WS3 in P4/nmm, at 3 GPa
functional: PBE+D3(BJ)
lattice parameter a: 6.259 Å
c-axis lattice parameter: 5.281 Å
density: 4.495 g/cc
average nearest-neighbour interatomic distance: 2.204 Å
distance from tungsten to the closest atom in its first coordination shell: 2.118 Å
largest W–ligand distance in the first coordination shell: 2.290 Å

BiI3-type ferric chloride, +3% uniaxial strain along [11-20]
functional: rVV10
remark: not the ground state
lattice parameter a: 6.111 Å
c-axis lattice parameter: 17.14 Å
density: 2.859 g/cc
average nearest-neighbour interatomic distance: 2.400 Å
distance from chlorine to the closest atom in its first coordination shell: 2.392 Å
largest Cl–ligand distance in the first coordination shell: 2.448 Å
expt.: unstrained FeCl3 (R-3): density = 2.898 g/cm³ (298 K); unstrained FeCl3 (α-TiCl3 type, R-3): a = 6.05, c = 17.38 Å (X-ray diffraction)

orthorhombic ordered Si₃.₅Ge₁.₅C₂ in Imm2, #44, -1.2% biaxial strain in the (001) plane
functional: PBEsol
lattice parameter a: 3.148 Å
b-axis length: 24.80 Å
c-axis lattice parameter: 4.875 Å
density: 4.037 g/cc
average nearest-neighbour interatomic distance: 2.003 Å
distance from carbon to the closest atom in its first coordination shell: 1.898 Å

tetragonal CoAgCu₂ intermetallic in P4/mmm, #123, at 2.5 GPa
functional: PBE
lattice parameter a: 2.654 Å
c-axis lattice parameter: 7.389 Å
density: 9.380 g/cc
average nearest-neighbour interatomic distance: 2.548 Å
distance from cobalt to the closest atom in its first coordination shell: 2.512 Å
largest Co–ligand distance in the first coordination shell: 2.654 Å

hexagonal ordered Ta₀.₅Nb₀.₅C in P-6m2, #187, -2.4% biaxial strain in the (0001) plane
functional: LDA
lattice parameter a: 2.936 Å
c-axis lattice parameter: 5.744 Å
density: 11.54 g/cc
average nearest-neighbour interatomic distance: 2.220 Å
distance from niobium to the closest atom in its first coordination shell: 2.226 Å
largest Nb–ligand distance in the first coordination shell: 2.226 Å

trigonal LaLuY₂O₆ (lanthanum lutetium yttrium oxide) in P3m1, #156
functional: PBE
lattice parameter a: 3.711 Å
c-axis lattice parameter: 11.85 Å
density: 6.905 g/cc
average nearest-neighbour interatomic distance: 2.302 Å
distance from yttrium to the closest atom in its first coordination shell: 2.219 Å
largest Y–ligand distance in the first coordination shell: 2.596 Å

rhombohedral Mn₂Fe₅ intermetallic in R-3m, #166, +4.5% uniaxial strain along [0001]
functional: PBE
remark: doubtful
lattice parameter a: 2.429 Å
c-axis lattice parameter: 43.91 Å
density: 8.639 g/cc
average nearest-neighbour interatomic distance: 2.429 Å
distance from iron to the closest atom in its first coordination shell: 2.429 Å
largest Fe–ligand distance in the first coordination shell: 2.529 Å

tetragonal IrPt₂CuAl₂ intermetallic in P-4m2, #115
functional: PBEsol
lattice parameter a: 4.337 Å
c-axis lattice parameter: 5.304 Å
density: 11.65 g/cc
average nearest-neighbour interatomic distance: 2.511 Å

willemite-II silicon nitride
functional: PBEsol
lattice parameter a: 6.455 Å
density: 3.465 g/cc
average nearest-neighbour interatomic distance: 1.747 Å
distance from silicon to the closest atom in its first coordination shell: 1.747 Å
largest Si–ligand distance in the first coordination shell: 1.747 Å
expt.: Si3N4 (phase not stated): density = 3.19 g/cm³ (fibre)

Na2MnP2O8 in P4bm
functional: PBE+U
lattice parameter a: 8.258 Å
c-axis lattice parameter: 5.024 Å

Rb2KNiF6 in P-1
functional: PBE+U
lattice parameter a: 6.260 Å
b-axis length: 6.280 Å
c-axis lattice parameter: 6.285 Å

orthorhombic InAuO (indium gold oxide) in Cmme, #67
functional: PBEsol
lattice parameter a: 6.204 Å
b-axis length: 8.476 Å
c-axis lattice parameter: 4.500 Å
density: 9.200 g/cc
average nearest-neighbour interatomic distance: 2.119 Å
distance from gold to the closest atom in its first coordination shell: 2.014 Å

rhombohedral W₃Mn intermetallic in R-3m, #166
functional: LDA
lattice parameter a: 8.616 Å
c-axis lattice parameter: 2.664 Å
density: 17.64 g/cc
average nearest-neighbour interatomic distance: 2.641 Å

rhombohedral Sr₂SiCO₆ in R32, #155, +2% biaxial strain in the (0001) plane
functional: PBE
lattice parameter a: 5.585 Å
c-axis lattice parameter: 17.77 Å
density: 3.232 g/cc
average nearest-neighbour interatomic distance: 1.658 Å
distance from strontium to the closest atom in its first coordination shell: 2.517 Å
largest Sr–ligand distance in the first coordination shell: 2.632 Å

FeCoNi in I4mm
functional: PBE
lattice parameter a: 2.492 Å
c-axis lattice parameter: 10.85 Å
density: 8.553 g/cc
average nearest-neighbour interatomic distance: 2.486 Å

LaAgCu in P-6m2
functional: PBE
lattice parameter a: 4.580 Å
c-axis lattice parameter: 3.837 Å
density: 7.392 g/cc
average nearest-neighbour interatomic distance: 2.852 Å